Calculated properties

crystal  space group  system  functional  remark  result
O + Kr system (two neutral atoms in free space)  -  lowest-energy electronic solution found, vs. two non-interacting atoms  scalar-relativistic Hartree-Fock  not checked against measurements  interaction energy (1.6 Å apart) 4.482 eV; interaction energy (1.8 Å apart) 3.719 eV; interaction energy (2 Å apart) 2.138 eV; interaction energy (2.2 Å apart) 1.139 eV; interaction energy (2.4 Å apart) 0.590 eV; interaction energy (2.6 Å apart) 0.299 eV
amorphous mixed oxide of indium, gallium and zinc in the atomic proportions 5:1:6  -  O atom (bonded to 1 Ga and 3 Zn at 1.82 to 2.10 Å), quenched structure 4, no defects  r²SCAN with semicore states  such values missed their lab check; a learned potential made the glass  quadrupole coupling C_Q of ¹⁷O 4.06 MHz
HCO adsorbed on Mo(110) precovered with 2.3 (Cp) per nm²  -  1.75 nm² cell  rev-vdW-DF2  -  net Bader charge on the adsorbate -1.21 e; work function change on adsorption 0.11 eV; highest harmonic wavenumber of the adsorbate 2883 cm-1
gaseous Ti(C18H24N2)(NMe2)2 (C18H24N2 has SMILES CC1(C)CC(C)(C)CC(c2ccc[n-]2)(c2ccc[n-]2)C1)  -  from the crystal with space group P21/c, 4 formula units per primitive cell  r²SCAN on an unrelaxed geometry taken from a crystal  -  energy of the S = 1 state relative to the S = 0 state 245 kJ/mol
InGaZnO4 (amorphous, low density, 5.24 g/cm³)  -  O atom (bonded to 2 In and 1 Zn at 2.00 to 2.18 Å), quenched structure 2, no defects  HSE06 on r²SCAN geometries  such values missed their lab check; a learned potential made the glass  quadrupole coupling C_Q of ¹⁷O 6.01 MHz
non-crystalline HfO2 with 6.7 surface OH groups per square nanometer  -  reaction O-[C3H9Si]* + Hf(NEtMe)4 → O-Hf(NEtMe)3* + [C3H9Si]NEtMe (Hf(NEtMe)4 = tetrakis(ethylmethylamido)hafnium) at a full inhibitor layer of (dimethylamino)trimethylsilane (bound by SiMe3(NMe2) + H* → SiC3H9* + C2H7N; 2.5 per nm²), less one molecule per cell,, surface cell area 1.19 nm², p = 10 Pa  transition-state theory on optB88-vdW//r²SCAN+rVV10  not checked against measurements; crowded by its periodic images; one patch of a glass that a learned potential made; other bonds change too; with estimated vibrations  log10 of the net rate per site in s⁻¹, ignoring competing reactions (150 °C) -8.3; log10 of the net rate per site in s⁻¹, ignoring competing reactions (250 °C) -7.5; log10 of the net rate per site in s⁻¹, ignoring competing reactions (350 °C) -7.7
reaction Al(CH3CH(CH2)CH3)3I* + Cu* → Al(CH3CH(CH2)CH3)2I* + Cu(CH3CH(CH2)CH3)* on Al-terminated θ-CuAl2(001)  -  -  r²SCAN+rVV10//rev-vdW-DF2  this method puts whole depositions too far uphill; the surface itself rearranges  reaction energy (each species adsorbed separately) -0.33 eV
vitreous Al2SiO5  -  one N2 molecule  rev-vdW-DF2 on r²SCAN+rVV10 geometries  not checked against measurements; a learned potential made the glass; in some cells a lower path may be missing, or the top is approximate, as no saddle converged  barrier to permeation (highest point of the easiest path through the glass, relative to the free gas, median over 5 cells) 3.10 eV
amorphous oxide of In and Zn in the atomic ratio 2:1  -  In atom (bonded to 6 O at 2.07 to 2.56 Å), quenched structure 2, no defects  HSE06 on r²SCAN geometries  such values missed their lab check, which had only other elements; a learned potential made the glass  quadrupole coupling C_Q of ¹¹⁵In 292 MHz
diamond cubic silicon  Fd-3m, No. 227  Zn–Ni complex (Zn_Si–Ni_i), spin state with total moment 2 μB for defect charge 0 and 1 μB for defect charge -1  HISS  the spin is unsure  mass-weighted displacement ΔQ between the charge states (0/-1) 1.90 amu^½ Å; largest displacement of an atom between the charge states (0/-1) 0.15 Å
α-cristobalite SiO2(101) surface with 4.9 single silanol groups per nm²  -  I atom (bonded to Zr; one of 4 alike) of intact adsorbed ZrI4, adsorbate coverage of 0.61 per nm²  HSE06 ΔSCF on r²SCAN+rVV10 geometries  its lab check passed, but had no case like this  core-level I 3d5/2 binding energy (from the vacuum level of the adsorbate-free surface, calibrated to one measured line) 625.15 eV
beta-silicon nitride  -  Ge–O complex (Ge_Si–O_N), Cs-symmetric defect, net charge -1  PBEsol at r²SCAN's lattice  -  mean distance from O to 2 Si neighbours (for the defect's O) 1.642 Å
Co (0001), bare  -  inhibitor layer of acetic acid (bound by AcOH → C2H3O2* + ½ H2), slab cell with a surface area of 1.47 nm²  RPBE//r²SCAN+rVV10  r2SCAN+rVV10 missed its lab check on layers' densities and losses  reaction energy per added molecule (from 4.8 to 5.4 per nm²) 0.24 eV; reaction energy per added molecule (from 5.4 to 6.1 per nm²) 0.83 eV; reaction energy per added molecule (from 6.1 to 6.8 per nm²) 1.75 eV; reaction energy per added molecule (from 6.8 to 7.5 per nm²) 2.21 eV
brookite TiO2 with 4 Sn for Ti in 8 formula units  -  one quasi-random cell, stress-free, space group P1  HSE06 on r²SCAN+rVV10 geometries  not checked against measurements; the brookite cell's phonons weren't tested  computed band gap 4.35 eV
hydroxylated anatase TiO2(001) with 4.7 μ1-OH per nm²  -  etch step *Ti + *OH + HF(g) + H2O(g) → *Ti-F + H2O(g) + H2O(g) (HF turning OH into H2O, with H2O as the proton's relay), A = 1.28 nm² per surface cell  ωB97M-V//r²SCAN+rVV10  not checked against measurements  activation barrier (from the adsorbed state) 0.55 eV; transition-state energy (relative to the separated reactants) -0.74 eV
pristine MgO (100) facet  -  surface Mg atom (bonded to 5 O, and to Cl of the adsorbate; 0.1 Å above the adsorbate-free surface's top heavy atom; one of 3 alike) beside intact adsorbed Si2Cl6, adsorbate coverage of 0.71 per nm²  PBEsol ΔSCF on r²SCAN+rVV10 geometries  its lab check passed, but had no case like this; its calibration, in a metal, may not carry over; a bond of the surface opens  core-level Mg 2p3/2 binding energy (from the vacuum level of the adsorbate-free surface, calibrated to one measured line) 53.74 eV